First-principles data

r²SCAN ΔSCF on r²SCAN+rVV10 geometries run on clean (100) surface of silicon with p(2×2) ordering of buckled dimers, surface Si atom (bonded to 3 Si, and to Si of the adsorbate; 0.3 Å below the adsorbate-free surface's top heavy atom) beside reacted SiHCl3 (split into Cl2HSi (on Si) and Cl (on Si)), coverage 0.85 per nm² (remark: its lab check passed, but had no case like this; other products may be lower) finished: binding energy Eb of the silicon 2p3/2 level with respect to the vacuum level of the surface without adsorbates (calibrated to one measured line) = 104.45 eV, EB(Si 2p3/2) − EB(substrate Si 2p3/2) = 0.21 eV, initial-state contribution to the Si 2p3/2 core-level shift relative to the substrate peak = 0.10 eV, final-state (screening) contribution to the Si 2p3/2 binding energy shift from the substrate line = 0.11 eV
r²SCAN ΔSCF on r²SCAN+rVV10 geometries run on α-cristobalite SiO2(101) with 4.9 single silanols per nm², Si atom (in C5H15N2Si; bonded to 2 N and C, and to O of the surface) of the adsorbed product of the step O-H* + SiMe2(NMe2)2 → O-SiMe(NMe2)2* + CH4, coverage 0.61 per nm² (remark: its lab check passed, but had no case like this; the product may have lower forms) finished: binding energy Eb of the silicon 2p3/2 level with respect to the vacuum level of the surface without adsorbates (calibrated to one measured line) = 107.01 eV, EB(Si 2p3/2) − EB(substrate Si 2p3/2) = -1.63 eV, initial-state contribution to the Si 2p3/2 core-level shift relative to the substrate peak = -1.30 eV, final-state (screening) contribution to the Si 2p3/2 binding energy shift from the substrate line = -0.33 eV